Computed values

Task: estimate the r²SCAN+rVV10 and r²SCAN result for tellurium tetrafluoride (space group P212121).
Answer: Fröhlich polaron coupling constant for holes 6.99 and mean LO phonon frequency ωLO 47 meV